DFT results

| crystal | symmetry | case | measured | functional | result |
|---|---|---|---|---|---|
| BaCaCu | P6_3/mmc | - | - | r²SCAN | mass density 3.52 g/cm³; energy above the convex hull of competing phases 33 meV atom⁻¹; cohesive energy 2.71 eV atom⁻¹; electronic density of states at the Fermi level N(E_F) 0.83 per eV per atom |
| NaCoGeO4 | P-1 | NSP calculation | - | r²SCAN | mass density 4.73 g/cm³; cohesive energy 4.73 eV atom⁻¹ |
| BaCu2Se2 | I4/mcm | - | - | r2SCAN+rVV10 | mass density 5.76 g/cm³; energy above the convex hull of competing phases 127 meV atom⁻¹; cohesive energy 4.11 eV atom⁻¹ |
| Mg2IrPt2Al | P4mm | - | - | r²SCAN | mass density 12.29 g/cm³; energy above the convex hull of competing phases 26 meV atom⁻¹; cohesive energy 5.18 eV atom⁻¹; electronic density of states at the Fermi level N(E_F) 0.18 per eV per atom |
| MnFeCo2 | P4/mmm | - | - | r²SCAN | mass density 8.27 g/cm³; electronic density of states at the Fermi level N(E_F) 0.32 per eV per atom |
| NaHF2 (sodium acid fluoride) | Pnma | NSP calculation | NaHF2 (R-3m): density = 2.14 g/cm³ | PBE | mass density 1.49 g/cm³; cohesive energy 3.63 eV atom⁻¹ |
| MgTiN2 | R-3m | - | - | r²SCAN | mass density 4.26 g/cm³; energy above the convex hull of competing phases -119 meV atom⁻¹; cohesive energy 5.56 eV atom⁻¹ |
| KCaP | F-43m | - | - | r2SCAN+rVV10 | mass density 2.00 g/cm³; energy above the convex hull of competing phases 183 meV atom⁻¹; cohesive energy 3.01 eV atom⁻¹ |
| Mn4AgAu | P4/mmm | - | - | r²SCAN | mass density 9.27 g/cm³; cohesive energy 3.39 eV atom⁻¹; electronic density of states at the Fermi level N(E_F) 0.25 per eV per atom |
| Cs2PtBr5 | P4/mmm | - | - | r2SCAN+rVV10 | mass density 4.88 g/cm³; energy above the convex hull of competing phases 36 meV atom⁻¹; cohesive energy 3.15 eV atom⁻¹; electronic density of states at the Fermi level N(E_F) 0.05 per eV per atom |
| RbCeGa8 | I4_1/amd | - | - | r²SCAN | mass density 6.19 g/cm³; energy above the convex hull of competing phases 23 meV atom⁻¹; cohesive energy 3.07 eV atom⁻¹; electronic density of states at the Fermi level N(E_F) 0.51 per eV per atom |
| NaLiAuBi | Amm2 | - | - | PBE | mass density 7.27 g/cm³; energy above the convex hull of competing phases 50 meV atom⁻¹; cohesive energy 2.45 eV atom⁻¹ |
| HgBe2O3 | Cmmm | - | - | r²SCAN | mass density 6.74 g/cm³; energy above the convex hull of competing phases 157 meV atom⁻¹; cohesive energy 4.73 eV atom⁻¹ |
| CsKRh2Te4 | R-3m | - | - | r²SCAN | mass density 6.23 g/cm³; cohesive energy 3.41 eV atom⁻¹ |
| Ti3Co4SnSi2 | P3m1 | - | - | r²SCAN | mass density 6.66 g/cm³; energy above the convex hull of competing phases 42 meV atom⁻¹; cohesive energy 5.14 eV atom⁻¹ |
| Ca2ReGeC | Pnma | - | - | PBE | mass density 5.00 g/cm³; energy above the convex hull of competing phases 415 meV atom⁻¹; cohesive energy 4.62 eV atom⁻¹; electronic density of states at the Fermi level N(E_F) 0.28 per eV per atom |
| LaN (lanthanum mononitride) | Pmmn | - | LaN (Fm-3m): density = 6.73 g/cm³, cohesive energy = 289 kcal/mol (six-coordinate structure) | r2SCAN+rVV10 | mass density 6.86 g/cm³; cohesive energy 6.10 eV atom⁻¹ |
| Zr2Ni12P7 | P-6 | - | - | r²SCAN | mass density 7.42 g/cm³; energy above the convex hull of competing phases 1 meV atom⁻¹; cohesive energy 5.11 eV atom⁻¹; electronic density of states at the Fermi level N(E_F) 0.35 per eV per atom |
| TcCl3 (technetium(III) chloride) | R-3c | - | - | r²SCAN | mass density 4.03 g/cm³; energy above the convex hull of competing phases 86 meV atom⁻¹; cohesive energy 3.39 eV atom⁻¹; electronic density of states at the Fermi level N(E_F) 0.22 per eV per atom |
| Mn2GeAs | P-6m2 | - | - | r²SCAN | mass density 6.39 g/cm³; cohesive energy 3.60 eV atom⁻¹; electronic density of states at the Fermi level N(E_F) 0.36 per eV per atom |
| Ta4Cu3Al3Si2 | Amm2 | - | - | PBE | mass density 10.14 g/cm³; energy above the convex hull of competing phases 61 meV atom⁻¹; cohesive energy 5.56 eV atom⁻¹; electronic density of states at the Fermi level N(E_F) 0.26 per eV per atom |
| Ag4Cl5F3 | Pm | - | - | PBEsol | mass density 4.59 g/cm³; electronic density of states at the Fermi level N(E_F) 0.98 per eV per atom |
| LiNiMnO4 | P-1 | - | - | r2SCAN+U | mass density 4.46 g/cm³ |
| MnCrF6 | P-1 | - | - | r2SCAN+U | mass density 3.86 g/cm³ |
| BaSr3SbI5 | Cm | - | - | r2SCAN+D3 | mass density 4.22 g/cm³ |
| pyrochlore tungstia | - | - | WO3 (P21/c): density = 7.16 g/cm³, cohesive energy = 2439.8 kJ/mol (standard enthalpy of atomisation at 298 K) | r²SCAN | mass density 5.73 g/cm³; energy above the convex hull of competing phases 50 meV atom⁻¹; cohesive energy 6.39 eV atom⁻¹ |
| LaPCl | P2_1/c | - | - | r2SCAN+rVV10 | mass density 4.40 g/cm³; cohesive energy 5.06 eV atom⁻¹ |
| CsInF3 | Fm-3m | - | - | r²SCAN | mass density 4.88 g/cm³; energy above the convex hull of competing phases 6 meV atom⁻¹; cohesive energy 3.87 eV atom⁻¹ |
| NbSe2ICl | P-1 | - | - | r2SCAN+rVV10 | mass density 5.13 g/cm³; energy above the convex hull of competing phases 5 meV atom⁻¹; cohesive energy 3.90 eV atom⁻¹ |
| FeClF2 | P4/mmm | - | - | r2SCAN+U | mass density 3.05 g/cm³; energy above the convex hull of competing phases 65 meV atom⁻¹ |
| YNi4Cu | P-6m2 | - | - | PBEsol | mass density 8.11 g/cm³; electronic density of states at the Fermi level N(E_F) 1.15 per eV per atom |
| KOs2O6 | P-31m | - | - | r²SCAN | mass density 6.20 g/cm³; energy above the convex hull of competing phases 64 meV atom⁻¹; cohesive energy 5.06 eV atom⁻¹; electronic density of states at the Fermi level N(E_F) 0.41 per eV per atom |